Simulation summary

According to LAK on r2SCAN geometries, an O atom (bonded to 1 In, 1 Ga and 2 Zn; 3.08 Å from the defect) at an O vacancy holding one H (charge +1; as H on metal; the missing O was bonded to 2 In, 1 Ga and 1 Zn; nearest metals Ga at 1.7 Å, Zn at 2.0 Å, In at 2.6 Å, In at 2.9 Å and Ga at 3.2 Å) in amorphous InGaZnO4 of low density (5.53 g/cm³) (remark: such values missed their lab check; a learned potential made the glass; the sign means little, as η is near 1) has a C_Q (e²qQ/h) of ¹⁷O of -1.47 MHz.